Computed values

* Si dangling bond (backed by three O) with Al in place of the Si near the interface of SiO2 on Si0.75Ge0.25(001) strained to Si, 3.6 Å deep in a-SiO2, measured from interface 2: DFT-HSE06 (remark: one site in one model; a hybrid's energy for a metal is a doubtful reference; not checked against measurements) passivation reaction energy (negative if exothermic) exchanging atoms with fcc Al and Si (Fermi level at mid-gap of Si0.75Ge0.25) -2.11 eV